Computed values

With PET-OMAD-S (machine-learned potential), we obtain for Ge3Si3N8 in P3 a VRH shear modulus G of 106.8 GPa, a Hill-averaged Young's modulus of 271.3 GPa, a C11 of 340.2 GPa, a C12 of 126.4 GPa, a C13 of 115.8 GPa and a C33 of 375.3 GPa.

With SevenNet-0 (machine-learned potential), we obtain for MnZn4 in Im-3m (remark: not the ground state) a VRH shear modulus G of 30.38 GPa, a Hill-averaged Young's modulus of 81.26 GPa, a largest normal-mode wavenumber at the simulation cell's Brillouin-zone center of 260.1 cm⁻¹, a Poisson's ratio (Voigt–Reuss–Hill average) of 0.337, a polycrystalline P-wave velocity of 4.516 km s⁻¹ and an isotropic aggregate V_S of 2.237 km s⁻¹.

Calculations on wurtzite indium phosphide in P6_3mc with DFT-LDA yield a VRH shear modulus G of 33.94 GPa, a Hill-averaged Young's modulus of 87.98 GPa, a C11 of 120.9 GPa, a C12 of 52.81 GPa and a C13 of 39.67 GPa. In the lab, InP (F-43m) shows a shear modulus of 34 GPa and a Young's modulus of 89 GPa.

With PET-OMat-S (machine-learned potential), we obtain for ZnCdHgSe3 in P3m1 a VRH shear modulus G of 17.54 GPa, a Hill-averaged Young's modulus of 46.67 GPa, a C11 of 71.38 GPa, a C12 of 32.27 GPa, a C13 of 30.72 GPa and a C33 of 83.75 GPa.

Calculations on BeGeCTe in I2_12_12_1 with PET-MAD-S 1.6 (machine-learned potential) yield a VRH shear modulus G of 54.45 GPa and a Hill-averaged Young's modulus of 137.1 GPa.

Calculations on Al5P3As2 in R3m with SevenNet-l3i5 (machine-learned potential) yield a VRH shear modulus G of 36.93 GPa, a Hill-averaged Young's modulus of 95.92 GPa, a C11 of 140.4 GPa, a C12 of 57.23 GPa, a C13 of 44.17 GPa and a C33 of 142.2 GPa.

With SevenNet-l3i5 (machine-learned potential), we obtain for Co3Fe in Pm-3m a VRH shear modulus G of 74.45 GPa, a Hill-averaged Young's modulus of 200.0 GPa, a C11 of 253.2 GPa, a C12 of 192.6 GPa, a C44 of 133.7 GPa and a Poisson's ratio (Voigt–Reuss–Hill average) of 0.343.

With PET-OMat-S (machine-learned potential), we obtain for PtFeNi6 in Fm-3m a VRH shear modulus G of 93.37 GPa, a Hill-averaged Young's modulus of 239.8 GPa, a C11 of 262.4 GPa, a C12 of 146.1 GPa and a C44 of 128.2 GPa.

Calculations on YScInN3 in Imm2 with MACE-MPA-0 (machine-learned potential) yield a VRH shear modulus G of 105.8 GPa, a Hill-averaged Young's modulus of 263.4 GPa, a Poisson's ratio (Voigt–Reuss–Hill average) of 0.244, a polycrystalline P-wave velocity of 7.131 km s⁻¹, an isotropic aggregate V_S of 4.147 km s⁻¹ and an elastic Debye temperature θ_D of 581.4 K.

With PET-MAD-S 1.6 (machine-learned potential), we obtain for Cd5Mg5S2Se8 in Cm a VRH shear modulus G of 16.99 GPa and a Hill-averaged Young's modulus of 45.78 GPa.

Calculations on rutile titanium dioxide with GGA-PBE yield a VRH shear modulus G of 107.4 GPa, a Hill-averaged Young's modulus of 275.4 GPa, a C11 of 255.5 GPa, a C12 of 175.0 GPa and a C13 of 151.9 GPa. Experiment gives it a shear modulus of 111.5 GPa (rutile, polycrystal, 298 K), a Young's modulus of 283 GPa (rutile, ceramic), a C11 of 270 GPa (rutile, single crystal), a C12 of 177 GPa (rutile, 298 K) and a C13 of 146.6 GPa (rutile, single crystal).

With SevenNet-l3i5 (machine-learned potential), we obtain for LuYZrTa in Pmm2 a VRH shear modulus G of 22.51 GPa, a Hill-averaged Young's modulus of 61.88 GPa, a Poisson's ratio (Voigt–Reuss–Hill average) of 0.374, a polycrystalline P-wave velocity of 3.537 km s⁻¹, an isotropic aggregate V_S of 1.584 km s⁻¹ and an elastic Debye temperature θ_D of 182.4 K.

Calculations on HfSnSi2O8 in Immm with MACE-MPA-0 (machine-learned potential) yield a VRH shear modulus G of 128.1 GPa, a Hill-averaged Young's modulus of 323.2 GPa, a Poisson's ratio (Voigt–Reuss–Hill average) of 0.262, a polycrystalline P-wave velocity of 7.800 km s⁻¹, an isotropic aggregate V_S of 4.431 km s⁻¹ and an elastic Debye temperature θ_D of 676.0 K.

Calculations on In2PAs in R3m with MACE-MPA-0 (machine-learned potential) yield a VRH shear modulus G of 24.11 GPa, a Hill-averaged Young's modulus of 63.84 GPa, an energy relative to the P3m1 phase of 4.63 meV/atom, a Poisson's ratio (Voigt–Reuss–Hill average) of 0.324, an estimated Vickers hardness (empirical correlation) of 3.641 GPa and a polycrystalline P-wave velocity of 4.321 km s⁻¹.

With DFT-LDA, we obtain for SnSiC2 in R3m a VRH shear modulus G of 122.4 GPa, a Hill-averaged Young's modulus of 296.4 GPa, a C11 of 350.8 GPa, a C12 of 87.87 GPa and a C13 of 64.33 GPa.

With GGA-PBE, we obtain for PbHfO2S in P4/mmm (under an applied pressure of 3 GPa) a VRH shear modulus G of 65.27 GPa, a Hill-averaged Young's modulus of 167.9 GPa, a C11 of 329.3 GPa, a C12 of 110.6 GPa and a C13 of 40.39 GPa.

With PET-OMat-S (machine-learned potential), we obtain for CaMnO3 (calcium manganite) in R-3 a VRH shear modulus G of 60.82 GPa, a Hill-averaged Young's modulus of 157.3 GPa, a Poisson's ratio (Voigt–Reuss–Hill average) of 0.293, a polycrystalline P-wave velocity of 7.255 km s⁻¹, an isotropic aggregate V_S of 3.922 km s⁻¹ and an elastic Debye temperature θ_D of 569.0 K. Experimentally, CaMnO3 (Pnma) has a Debye temperature of 648 K (200 K, calorimetric, heat capacity fit).

With SevenNet-0 (machine-learned potential), we obtain for HfNbO4 in I4_1/amd a VRH shear modulus G of 73.74 GPa, a Hill-averaged Young's modulus of 198.9 GPa, a C11 of 396.2 GPa, a C12 of 131.7 GPa, a C13 of 127.7 GPa and a C33 of 408.6 GPa.

Calculations on Hf2Nb3N5 in R-3m with PET-OMAD-S (machine-learned potential) yield a VRH shear modulus G of 150.1 GPa, a Hill-averaged Young's modulus of 382.1 GPa, a C11 of 465.0 GPa, a C12 of 156.2 GPa, a C13 of 217.3 GPa and a C33 of 416.8 GPa.

Calculations on Cs4CdAsP in R3m with PET-OMat-S+D3(BJ) (machine-learned potential) yield a VRH shear modulus G of 6.45 GPa, a Hill-averaged Young's modulus of 16.60 GPa, a C11 of 22.06 GPa, a C12 of 9.13 GPa, a C13 of 6.68 GPa and a C33 of 28.31 GPa.

With PBE+D3(BJ), we obtain for 1T-hafnium diselenide a VRH shear modulus G of 27.15 GPa, a Hill-averaged Young's modulus of 65.36 GPa, a C11 of 120.7 GPa, a C12 of 23.55 GPa and a C13 of 8.92 GPa.

With MACE-MPA-0 (machine-learned potential), we obtain for MnMoS3 in P2_1/m (remark: not the ground state) a VRH shear modulus G of 22.66 GPa, a Hill-averaged Young's modulus of 53.95 GPa, a Poisson's ratio (Voigt–Reuss–Hill average) of 0.191, a polycrystalline P-wave velocity of 3.567 km s⁻¹, an isotropic aggregate V_S of 2.205 km s⁻¹ and an elastic Debye temperature θ_D of 278.3 K.

With MACE-MPA-0+D3(BJ) (machine-learned potential), we obtain for GaAlAs2 in Pmn21 a VRH shear modulus G of 36.08 GPa, a Hill-averaged Young's modulus of 94.37 GPa, a Poisson's ratio (Voigt–Reuss–Hill average) of 0.308, an estimated Vickers hardness (empirical correlation) of 5.448 GPa, a polycrystalline P-wave velocity of 5.382 km s⁻¹ and an isotropic aggregate V_S of 2.836 km s⁻¹.

With PET-OMat-S (machine-learned potential), we obtain for Pt6SiGe2 in P-6 a VRH shear modulus G of 22.78 GPa, a Hill-averaged Young's modulus of 65.55 GPa, a C11 of 206.1 GPa, a C12 of 191.1 GPa, a C13 of 155.6 GPa and a C33 of 201.8 GPa.